monoclinic Ag2CdSiTe3Se (Cm, No. 8) / r²SCAN+rVV10 and r²SCAN / dimensionless Fröhlich coupling strength for electrons 0.234 / polaronic binding energy of a conduction electron 4.5 meV / polaron mass for electrons 0.11 m0 / averaged LO-phonon energy ELO 19 meV